bond-breaking step that turns adsorbed CH3O into adsorbed CH3 plus oxygen adatom on Al/Ru-terminated RuAl(110)
functional: rev-vdW-DF2
remark: this method missed its lab check
intrinsic activation energy of the surface step, from the adsorbed reactant: 1.10 eV

amorphous In-Ga mixed oxide with a molar In-to-Ga ratio of 2:1, O atom (bonded to 4 In; to 4 In and 1 Ga without the defect; 2.60 Å from the defect) at an O vacancy with one H 4.1 Å away (charge -1; as H on metal; the missing O was bonded to 1 In and 2 Ga; the metals nearest to the vacant site are In at 1.6 Å, In at 1.6 Å, In at 2.9 Å, In at 3.2 Å and Ga at 3.5 Å)
functional: r2SCAN
remark: such values missed their lab check; a learned potential made the glass; metals trap two of the electrons, and in HSE06 such forms are almost never as stable as charge +1
electric quadrupole coupling constant C_Q of the O-17 nucleus: 2.07 MHz
asymmetry parameter η of the electric field gradient tensor: 0.50

hexagonal La2O3, Fe at the La position (FeLa), charge +3, spin 2, about C1 symmetry, nucleus: O with 1 Fe at 1.73 Å and 3 La at 2.65 to 2.79 Å, 1.73 Å from the atom with the most spin
functional: PBEsol on HSE06 geometries
remark: this charge is never the stable one; a lower, rearranged state exists; not a gapped ground state in this method; the sign means little, as η is near 1
quadrupolar coupling constant χ of oxygen-17: -1.86 MHz

3C-SiC in F-43m, No. 216, Zn at the Si position (ZnSi), net spin 3 μB at charge +1 and 2 μB at charge 0
functional: HSE06
remark: the carrier changes its orbital on the way; from an extrapolated curve; such barriers missed their lab check, and real ones can be far lower
Eb,n (classical, CC diagram, q = +1 before capture): 1.74 eV
classical hole capture barrier at charge 0 from the configuration coordinate diagram: 0.00 eV

RhAl in Pm-3m, No. 221, Os diffusion by exchange with a vacancy, starting from Os on Al's site and a vacancy of Al, whose lowest pair has Os moved to Rh's site
functional: RPBE on r²SCAN geometries
remark: not checked against measurements; the host rearranges differently round the pair and the lone vacancy
solute–vacancy binding energy (positive = attractive): 0.58 eV

amorphous Ga2O3 network, one triplet O2 molecule, at one cell's bottleneck, centred 1.44 Å from the nearest atom of the undisturbed glass, closest contact O to Ga 2.16 Å, at the transition state
functional: r²SCAN+rVV10
remark: a learned potential made the glass; bonds of the glass change; the search can miss sites where the gas takes an electron or reacts; the gas only turns or shifts at the saddle; the gas is partly an ion, which semilocal DFT favours; some of the gas's spin passes to the glass; the barrier is only a lower bound for its path; a lower path may be missing
q_Bader(molecule): -0.41 e
fraction of the gas-phase spin moment remaining localized on the molecule: 0.77
bond length r of the molecule: 1.276 Å
maximum displacement magnitude among the glass matrix atoms: 1.56 Å
host strain energy: 2.80 eV

VSi2 in P6_222, No. 180, helium trapped by the vanadium vacancy
functional: PBEsol on rescaled r²SCAN geometries
remark: not checked against measurements
log₁₀(N_vac/N_host) for a trapped He fraction of 0.5 at T = 100 °C: -49.3
log₁₀(N_vac/N_host) for a trapped He fraction of 0.5 at T = 400 °C: -27.3
log₁₀(N_vac/N_host) for a trapped He fraction of 0.5 at T = 800 °C: -17.0

rhombohedral YOF in R-3m, Au on Y's site
functional: HSE06
remark: spin-orbit coupling matters here, and is left out; less sure for a partly filled d or f shell; a charge may not be stable; the host's gap may be too narrow
ε(1-/0) − Ev: 2.89 eV
Ec − ε(1-/0): 3.75 eV
ε(2-/1-) − Ev: 3.11 eV
Ec − ε(2-/1-): 3.53 eV

gas-phase reaction SnHCl3 + H2 → SnH2Cl2 + HCl
functional: ωB97X-D3(BJ)
r(Sn–Cl) of the reacting bond in the first reactant: 2.29 Å
MBO(Sn–Cl) for the reacting bond in the first reactant: 1.01
Sn Hirshfeld charge (first reactant): 0.55 e
d(H–H) of the reacting bond in the second reactant: 0.76 Å
bond order (Mayer) of the second reactant's H-H bond involved in the reaction: 1.00

RuTi in Pm-3m, No. 221, Li diffusion by exchange with a vacancy, on Ti's site, paired with a vacancy of Ti
functional: PBEsol on r²SCAN geometries
remark: not checked against measurements; may not be converged with the cell's size
solute–vacancy binding energy (positive = attractive): -0.54 eV

Mo in Im-3m, No. 229, ordered alloy with P substituting for 1 of 16 Mo atoms, neutral Mo15P cell of symmetry Pm-3m
functional: r2SCAN
average cell edge a reduced to the host unit cell: 3.133 Å

gas-phase dissociation MgCp(CF3)⁺ → Mg(CF3) + Cp⁺
functional: ωB97M-V//ωB97X-D3(BJ)
remark: not checked against measurements
ΔE of dissociation at 0 K: 3.07 eV

gaseous Si(SiH3)F, name: fluoro(silyl)silicon
functional: binary-encounter-Bethe (BEB) theory on G0W0 levels//ωB97X-D3(BJ)
remark: this method missed its lab check
peak value of the total electron ionisation cross-section Q_ion: 9.20 Å²

Ta in Im-3m, randomly placed Hf atoms on Ta sites, 12.0 per 100 lattice sites, atoms at rest, averaged over directions
functional: r²SCAN + Kubo-Greenwood on PBEsol geometries
residual electrical resistivity: 11.5 micro-ohm cm
residual electrical resistivity normalized by defect concentration: 0.96 μΩ cm per % of sites

AgCl(100) facet, reaction Ag* + TMEDA(g) → Ag(TMEDA)* (TMEDA = tetramethylethylenediamine) at a top Ag atom (originally bonded to 4 Cl), 1.81 nm² cell
functional: HSE06-D3(BJ)//r²SCAN+rVV10
remark: not checked against measurements; the whole slab distorted, so it may not be the real surface
energy of reaction for ligand uptake: -1.33 eV

amorphous In-Zn oxide (In:Zn = 2:1), O atom (bonded to 3 In and 1 Zn; 3.14 Å from the defect) at interstitial H (charge +1; as a hydroxyl; nearest metals Zn at 2.4 Å, In at 2.6 Å, In at 2.8 Å, In at 2.8 Å and In at 3.4 Å)
functional: LAK on r²SCAN geometries
remark: such values missed their lab check; a learned potential made the glass; includes a lasting rearrangement of the glass; the sign means little, as η is near 1
electric quadrupole coupling constant C_Q of the O-17 nucleus: 3.31 MHz